{"compound": "Fe4 Ni1 Sb4", "space_group": "I4/m, No. 87", "system": "double counting: fixed, kelvin: 600", "method": "r²SCAN+DMFT at 600 K with a fixed double counting, paramagnetic", "DMFT spectral gap in the paramagnetic state [eV]": 0.0, "maximum persistent local magnetic moment along one axis in the paramagnetic state (DMFT) [μB]": 1.58}
{"compound": "Be7 Hg32 Se40 Tc1", "space_group": "P4̄, No. 81", "method": "r²SCAN+rVV10", "maximum local moment m_max [μB]": 3.04, "saturation magnetization [T]": 0.00, "absolute value of the spin polarization at E_F [%]": 0.00, "FM stabilisation energy against the most favourable competing order [meV per magnetic atom]": -8}